Calculated properties

At the r²SCAN level, interstitial H near the interface of Al2O3 on cation-terminated In0.5Ga0.5As(001) (5.1 Å into the amorphous Al2O3 from interface 1, the upper cation-terminated (001) face of In0.5Ga0.5As against Al2O3, bonded to 1 O at charge +1, bonded to 2 Al at charge -1) (remark: one site in one model; shallow levels aren't counted; includes a wider rearrangement of the stack) shows a charge state stable throughout the band gap of In0.5Ga0.5As of 1 e.